DFT results

- bixbyite indium oxide, V$_{\mathrm{In}}$-Ti$_{\mathrm{In}}$ associate, on the In site with 6 O neighbours at a mean 2.18 Å and the In site with 6 O neighbours at a mean 2.19 Å, net spin 1 μB at charge +1 and 0 μB at charge 0: hybrid DFT (HSE06) (remark: one charge is never the lowest (negative U); the host also self-traps holes; from an extrapolated curve; such barriers missed their lab check, and real ones can be far lower) E$_b$,p (classical, CC diagram, q = 0 before capture) 0.04 eV
- zinc-blende GaP in F-43m, Ga on P's site, net spin 1 μB at charge -1 and 0 μB at charge -2: hybrid DFT (HSE06) (remark: from an extrapolated curve; such barriers missed their lab check, and real ones can be far lower) E$_b$,p (classical, CC diagram, q = -2 before capture) 1.36 eV